Cs3Co4O8 [Cm] / r2SCAN+U / calculated min. direct gap: 1.27 eV
AsRhY [P-62m, no. 189] / GGA-PBE / net spin moment: 0.0 μB/atom
FeLiMg2O4 [I4/mmm, no. 139] / r2SCAN+U / elastic shear modulus: 118 GPa / Young's modulus (Y): 283 GPa
Ge2IrTb [Immm, no. 71] / r²SCAN (remark: 4f moments left out) / net spin moment: 0.0 μB/atom
Mg2Te [I-4m2, no. 119] / r2SCAN+rVV10 / volume per atom: 40 Å^3/atom
EuICl [P4/nmm] / r2SCAN+rVV10 / maximum magnetic moment on an individual atom: 6.89 μ_B / magnetization: 0.90 T / energy gain of the FM state over the most stable alternative spin configuration: 1.1 meV per magnetic atom
Ba2BrCl4Cs [I4/mcm, no. 140] / r2SCAN+rVV10 / E_f: -2.7 eV per atom
LiNa9O6Rb2 [Pm, no. 6] / r²SCAN / E_f: -1.3 eV per atom
Pb2SnF6 [Imm2] / r²SCAN / volumetric mass density: 6.84 g cm⁻³ / E_hull (compound itself excluded from the hull): 44 meV atom⁻¹ / cohesive energy (E_coh): 4.04 eV per atom
Be4CNa2P2 [I4/mmm, no. 139] / r2SCAN+rVV10 / net spin moment: 0.0 μB/atom
Ca2Hf3O13Ta2 [P-1, no. 2] / r²SCAN / volumetric mass density: 7.75 g cm⁻³ / E_hull (compound itself excluded from the hull): 70 meV atom⁻¹ / cohesive energy (E_coh): 7.28 eV per atom
LiMgPdH6 [F-43m] / r²SCAN / net spin moment: 0.0 μB/atom
ErLiRh2 [Fm-3m, no. 225] / r²SCAN / volume per atom: 16 Å^3/atom
AgCl4Cs3 [C2, no. 5] / r²SCAN / volumetric mass density: 4.10 g cm⁻³ / E_hull (compound itself excluded from the hull): 27 meV atom⁻¹ / cohesive energy (E_coh): 3.10 eV per atom
AlSiU [P6/mmm, no. 191] / r²SCAN / volume per atom: 20 Å^3/atom
F2IKO2 [Pca21, no. 29] / PBE0 / calculated min. direct gap: 6.77 eV / calculated band gap with SOC: 6.51 eV / volumetric mass density: 3.57 g cm⁻³ / E_hull (compound itself excluded from the hull): -49 meV atom⁻¹
Pb(IO3)2 [C2/c] / GGA-PBE / E_f: -0.5 eV per atom; vs lab value: Pb(IO3)2 (phase not stated): formation enthalpy = -118.4 kcal/mol (298 K)
YbUN2 [I41/amd] / r²SCAN / volume per atom: 14 Å^3/atom
Ruddlesden-Popper BaFe2La2O7 / r2SCAN+rVV10 / E_f: -2.9 eV per atom
AcFeO3 [Pm-3m, no. 221] / r2SCAN+U / volumetric mass density: 8.71 g cm⁻³ / E_hull (compound itself excluded from the hull): 9 meV atom⁻¹
CsF3Fe [Cm, no. 8] / r²SCAN / maximum magnetic moment on an individual atom: 3.47 μ_B / magnetization: 0.00 T; vs lab value: CsF3Fe (6H, P63/mmc): saturation moment per atom = 0.262 μB
Hf3Sn [Pm-3n, no. 223] / r²SCAN / E_f: -0.2 eV per atom
AgCd2GaO4 [I-42m] / HSE / E_f: -1.1 eV per atom
LaTaO4 [I41/amd] / HSE / calculated energy gap: 6.1 eV